Calculated properties

transition-state theory on optB88-vdW//r2SCAN+rVV10 gives the reaction O-H* + Ru(chd)(CO)3 → O-Ru(CO)3(chd·H)* (Ru(chd)(CO)3 = tricarbonyl(1,3-cyclohexadiene)ruthenium) at a full inhibitor layer of butylphosphonic acid (bound by BuPO3H2 + OH* → PC4H10O3* + H2O; 3.4 per nm²), less one molecule per cell, on a-SiO<sub>2</sub> slab with 4.1 surface OH per nm² (1.45 nm² slab cell, gas phase at 10 Pa) (remark: not checked against measurements; one patch of a glass that a learned potential made; the product can fall back, so it assumes a further step that takes 1 s; the slab has a lower form; with estimated vibrations) a log10 of the net rate per site in s⁻¹ at 150 °C, for this reaction in the absence of competing ones of -19.6, a log10 of the net rate per site in s⁻¹ at 250 °C, for this reaction in the absence of competing ones of -18.7 and a log10 of the net rate per site in s⁻¹ at 350 °C, for this reaction in the absence of competing ones of -18.1.